Calculated properties

tetragonal bismuth oxybromide, (001)-plane biaxial strain: +2.4%; PBE+D3(BJ); mean electron mass 0.41 m_e